First-principles data

formula; symmetry; case; method; result
Y6Au5Sn; Cmmm; -; HISS; calculated electronic band gap 0.0 eV
Mg4Ir2GeSi; P-6m2; (11-20) surface, 10.5 Å film; GGA-PBEsol; average DOS within approximately ±0.2 eV of the Fermi level 0.448 states/eV per atom
LaPt4Ni; P-31m; Ga substituting for Pt (6-fold site), 1 in 24; r²SCAN; "a-axis lattice constant 5.405 Å; unit-cell parameter c 8.417 Å; average distance from the dopant site to its 6 nearest neighbors 2.684 Å; volume change per atom 0.088 %"
MgV2O6; C2/m; Se replacing vanadium, 1 in 6; DFT-LDA; "total spin moment per cell 1 μ_B; highest spin magnetic moment among all atomic sites 0.256 μ_B"